a-InGaZnO₄ obtained at a quenching rate of 270 K ps⁻¹, Zn atom (bonded to 4 O; to 5 O without the defect; 2.47 Å from the defect) at interstitial H (charge -1; as a hydroxyl; nearest metals Zn at 2.5 Å, In at 2.5 Å, In at 2.7 Å, Zn at 2.7 Å and Zn at 2.8 Å); LAK on r2SCAN geometries (remark: such values missed their lab check; a learned potential made the glass; the structure isn't a minimum in HSE06; it may ionize in a larger cell; metals trap two of the electrons, and in HSE06 such forms are almost never as stable as charge +1; includes a lasting rearrangement of the glass); ⁶⁷Zn quadrupole coupling C_Q (eQV_zz/h) -17.4 MHz